Simulation summary

[r²SCAN on HSE06 geometries] monoclinic HfO2 in P21/c, #14, Zr-for-Hf substitution (ZrHf), charge -1, spin 1/2, about C1 symmetry, nucleus: Hf with 7 O at 2.06 to 2.25 Å, 3.41 Å from the atom with the most spin: Voronoi spin population of the atom = 0.033 electrons
[rev-vdW-DF2] solid Fe(tmeda)(hfac)2, molecular crystal, space group C2/c, 2 formula units per primitive cell: mean Fe–O bond distance = 2.026 Å, mean Fe–N bond distance = 2.246 Å, shortest intermolecular fluorine–hydrogen contact distance = 2.44 Å, smallest intermolecular F–F separation = 2.72 Å, shortest intermolecular fluorine–carbon contact distance = 3.16 Å
[optB88-vdW//rev-vdW-DF2] Al(CH3CH(CH2)CH3)Cl adsorbed on Al-terminated θ-CuAl2(001) (remark: the same calculation in rev-vdW-DF2 missed its lab check): formation energy w.r.t. Al(s) + CH4(g) + HCl(g) + H2(g) = 0.00 eV
[r²SCAN+rVV10] antipolar Pbca phase of HfO2 with 12.5% Te substitution on the cation sublattice, stress-free, one quasi-random Hf28Te4O64 cell: effective coordination number of Te = 4.9, mean bond distance of Te to its bonded neighbours = 2.098 Å, effective coordination number of Hf = 6.9, mean bond distance of Hf to its bonded neighbours = 2.139 Å, effective coordination number of O = 3.3, mean bond distance of O to its bonded neighbours = 2.134 Å
[transition-state theory on r²SCAN+rVV10] wurtzite CoO(0001) with 5.7 bridging OH per nm² (a model of cobalt's native oxide), reaction [C5H7O2]* + Ru(tmm)(CO)3 → [C5H7O2]Ru(tmm)(CO)2* + CO (Ru(tmm)(CO)3 = tricarbonyl(trimethylenemethane)ruthenium) at a full inhibitor layer of acetylacetone (enol) (bound by Hacac + OH* → C5H7O2* + H2O; 2.8 per nm²), less one molecule per cell,, 1.40 nm² cell, gas at 10 Pa (remark: not checked against measurements; a higher saddle may lie on the way; with estimated vibrations): log10 of the forward prefactor in s⁻¹ at 250 °C, with the adsorbed state as the initial state = 12.6, log10 of the surface reaction rate constant relative to the adsorbed state, k in s⁻¹, T = 250 °C = -13.7
[LAK ΔSCF on r²SCAN geometries] amorphous In-Zn mixed oxide with a molar In-to-Zn ratio of 2:1, metal atom (of those within 4 Å) whose 1s level changes most at interstitial H (charge +1) (remark: not checked against measurements; a learned potential made the glass; some sites include a lasting rearrangement of the glass): 1-standard-deviation spread of the In 3d XPS chemical shift over the 4 sites at which that atom is indium = 0.16 eV, 1-standard-deviation spread of the Zn 2p XPS chemical shift over the 4 sites at which that atom is zinc = 0.23 eV
[PBE0-D3(BJ)//ωB97X-D3(BJ)] GeH2Cl + F⁺ + 2e⁻ channel in the electron ionization of gas-phase GeH2FCl (remark: not checked against measurements): 0 K thermochemical limit for the reaction = 22.64 eV
[transition-state theory on optB88-vdW//r²SCAN+rVV10] dimerized (100) face of Si0.5Ge0.5 (2×1 reconstruction, every dimer atom singly Cl-terminated), B2H6 adsorbed, 1.22 nm² cell, gas at 10 Pa (remark: not checked against measurements; one random arrangement of the alloy): lg θ_eq for molecular adsorption at 250 °C, with no reactions considered = -8.0
[HSE06 ΔSCF on r²SCAN+rVV10 geometries] α-cristobalite SiO2(101) with 4.9 single silanols per nm², C atom (in C9H23Al2O2; bonded to 3 H and Al; one of 3 alike) of the adsorbed product of the step O-SiMe3* + [AlMe2(OiPr)]2 → O-Al2Me3(OiPr)2* + SiMe4 (earlier: SiMe3(NMe2) binds at O-H and loses NMe2 as HNMe2), coverage 0.61 per nm² (remark: its lab check passed, but had no case like this; the product may have lower forms): C 1s BE (vs. E_vac of the adsorbate-free surface, one-point calibration to experiment) = 288.98 eV
[rev-vdW-DF2//r²SCAN+rVV10] Rh(111) with 9.1 F per nm² on its terrace, etch step *RhF3 + *F → RhF4(g) (the Rh is an adatom, and takes F from the terrace), 0.99 nm² cell (remark: not checked against measurements; its electronic state is in doubt; r2SCAN+rVV10's magnetism here may be an artefact; the open-shell product is less sure): effective barrier including desorption, defined as the largest rise from any state to a later state = 2.41 eV
[r²SCAN with HSE06 band edges] anatase TiO2 in I41/amd, #141, interstitial Ru atom (Ru_i), in the growth that favours it most, with chemical potentials relative to the elements of 0 eV for Ru (remark: a lower state may be missing; an unsure finite-size correction; not checked against measurements): defect formation energy at the valence band maximum (q = +6) = -10.61 eV
[B2GP-PLYP-D3(BJ)//ωB97X-D3(BJ)] gas-phase dissociative electron attachment e⁻ + CF3COMe → CH3C(O)CF2 + F⁻, parent molecule: 1,1,1-trifluoroacetone (remark: not checked against measurements): 0 K thermochemical limit for the reaction = 1.56 eV
[HSE06 (relaxed in HSE06)] Cl_O defect in a-In-Zn-O (In/Zn = 1/5), at an O site originally bonded to Zn at 1.94 Å, Zn at 1.94 Å, Zn at 2.03 Å, Zn at 2.14 Å, Fermi level at the conduction band minimum, against ½Cl2 and ½O2 (remark: a learned potential made the glass; not checked against measurements; one site in one model; includes a lasting rearrangement of the glass): defect formation energy, q = -1 = 3.29 eV
[DFT-r2SCAN] Nb in Im-3m, C trapped at a vacancy, C next to 6 Nb, including the vacancy's formation, C taken from CH4 with release of H2 (remark: not checked against measurements): energy of solution ΔE_sol (ZPE not included) = 2.71 eV, solution energy E_sol including zero-point energy = 2.15 eV
[DFT-HSE06] polar orthorhombic (Pca21) ZrO2 with Pb on 6.25% of the cation sites and compensating vacancies on 3.12% of the O sites, stress-free, one quasi-random Zr30Pb2O62 cell, single domain, axis 1 the long one and 3 along the polarization as counted from fluorite (remark: not checked against measurements): stiffness tensor element c11 = 311 GPa, stiffness tensor element c22 = 343 GPa, stiffness tensor element c33 = 340 GPa, stiffness tensor element c23 = 111 GPa, stiffness tensor element c13 = 85 GPa, stiffness tensor element c12 = 110 GPa
[rev-vdW-DF2//PBE0-D3(BJ)] gas-phase reaction Al(CH2CHCH2)I2 → Al(CH2CHCH)I + HI (remark: not checked against measurements): ΔH_r(T = 298 K) = 216.6 kJ mol⁻¹